free-standing (001) slab of monoclinic (P21/c) HfO2 with 4 cation layers, 2 H2O adsorbed on each surface per 26 Å² cell
functional: r²SCAN+rVV10
remark: not checked against measurements
longitudinal surface stress along the 5.09 Å edge of the surface cell (negative if compressive): 0.16 N/m
surface stress component perpendicular to the 5.09 Å axis (positive in tension): 1.43 N/m
unsigned shear surface stress along the cell's 5.09 Å side: 0.61 N/m